Calculated properties

Formula; Symmetry; Case; Functional; Result
Ti6IrAu; Pm-3; +3% uniaxial strain along [001]; DFT-PBEsol; computed band gap E_g 0.0 eV
Sc3RuIr2P3; Amm2, #38; +2% (010) biaxial strain; DFT (LDA); "N(E) within ~0.2 eV of E_F 0.515 states/eV per atom; strain-induced change in total energy 13.46 meV atom⁻¹; average in-plane stress (tensile positive) 7.188 GPa"
Ga2TeSe; Fmmm; -; DFT-PBE; ΔH_f -0.3 eV/atom
PtNi3Si4; R3; -; LAK; N(E) within ~0.2 eV of E_F 0.365 states/eV per atom